Sc3GaO in No. 221 was studied in DFT (PBEsol), where its density of states within about 0.2 eV of the Fermi level equals 0.577 states/eV per atom, its shear modulus (Hill average) equals 74.97 GPa, its Young's modulus (Hill average) equals 184.6 GPa, its elastic constant C11 equals 224.4 GPa, its elastic constant C12 equals 59.32 GPa and its elastic constant C44 equals 70.31 GPa. Within SG4, CuCd in No. 62 (remark: doubtful) is found to have a density of states within about 0.2 eV of the Fermi level of 0.285 states/eV per atom. Fe2Si in P-3m1 (+2.25% shear strain between [0001] and [11-20]) was studied in HSE06 hybrid DFT, where its density of states within about 0.2 eV of the Fermi level equals 0.353 states/eV per atom, its spin polarisation near the Fermi level equals -41.97 % and its largest spin moment on one atom equals 3.095 μB. Ta4Au in I4/m was studied in HSE06 hybrid DFT, where its density of states within about 0.2 eV of the Fermi level equals 0.684 states/eV per atom. Within DFT (PBEsol), Hf3ZrCN3 in Pm-3m (-0.8% biaxial strain in the (110) plane) is found to have a density of states within about 0.2 eV of the Fermi level of 0.272 states/eV per atom, an energy relative to the unstrained cell of 2.703 meV/atom and a mean in-plane stress, positive in tension of -4.665 GPa. Mo (molybdenum) in No. 70 was studied in DFT-LDA, where its density of states within about 0.2 eV of the Fermi level equals 0.754 states/eV per atom and its mean Fermi velocity equals 5.053 10⁵ m/s. LaNiCuSi2 in No. 119 was studied in BLYP, where its density of states within about 0.2 eV of the Fermi level equals 0.472 states/eV per atom. Within DFT (PBEsol), NbRuIrCu in No. 47 is found to have a density of states within about 0.2 eV of the Fermi level of 0.897 states/eV per atom and a mean Fermi velocity of 2.938 10⁵ m/s. AgCu in No. 166 (on the lattice of PtCu) was studied in HSE06 hybrid DFT, where its density of states within about 0.2 eV of the Fermi level equals 0.224 states/eV per atom and its mean Fermi velocity equals 15.25 10⁵ m/s. CaRu2P2 in No. 139 was studied in BEEF-vdW, where its density of states within about 0.2 eV of the Fermi level equals 0.282 states/eV per atom. Within r2SCAN meta-GGA, Ca2MgRu2 in No. 71 is found to have a density of states within about 0.2 eV of the Fermi level of 0.316 states/eV per atom. Within HISS, Ti2Zr2N3 in C2/m (on the lattice of Ti2V2N3) is found to have a density of states within about 0.2 eV of the Fermi level of 0.283 states/eV per atom. Within r2SCAN meta-GGA, CdHfAs2 in No. 166 is found to have a density of states within about 0.2 eV of the Fermi level of 0.192 states/eV per atom and a mean Fermi velocity of 5.183 10⁵ m/s. Rh2CuSi in No. 225 was studied in DFT-LDA, where its density of states within about 0.2 eV of the Fermi level equals 0.377 states/eV per atom and its mean Fermi velocity equals 5.338 10⁵ m/s. Within DFT-LDA, VPt2S6 in No. 12 is found to have a density of states within about 0.2 eV of the Fermi level of 0.452 states/eV per atom, a spin polarisation near the Fermi level of 94.62 % and a largest spin moment on one atom of 1.018 μB. CaCuGeH in No. 129 was studied in SCAN, where its density of states within about 0.2 eV of the Fermi level equals 0.324 states/eV per atom. VMoN in P4/nmm was studied in r2SCAN meta-GGA, where its density of states within about 0.2 eV of the Fermi level equals 0.567 states/eV per atom. Within HISS, IrPt2Cu in Pmmm is found to have a density of states within about 0.2 eV of the Fermi level of 0.598 states/eV per atom and a mean Fermi velocity of 4.131 10⁵ m/s. In4S3SeTe2 in R3m was studied in r²SCAN+rVV10, where its density of states within about 0.2 eV of the Fermi level equals 0.136 states/eV per atom. Within DFT (PBEsol), Pt4SiGe3 in No. 160 (on the lattice of Sn4SiGe3) (remark: doubtful: a control may not isolate what it is meant to, or may not be quite as described) is found to have a density of states within about 0.2 eV of the Fermi level of 0.302 states/eV per atom. Ta3TiW4 in No. 65 was studied in optB88-vdW, where its density of states within about 0.2 eV of the Fermi level equals 1.024 states/eV per atom. Within DFT-LDA, Y2MoAl3 in No. 166 is found to have a density of states within about 0.2 eV of the Fermi level of 0.789 states/eV per atom. Within HSE06 hybrid DFT, LaNiAl in No. 189 is found to have a density of states within about 0.2 eV of the Fermi level of 0.604 states/eV per atom. Within r2SCAN meta-GGA, Al4NAs3 in No. 38 (+2% biaxial strain in the (010) plane) (remark: doubtful: the average over energy may be far from the value at the Fermi level itself, and can even change the other way) is found to have a density of states within about 0.2 eV of the Fermi level of 0.078 states/eV per atom.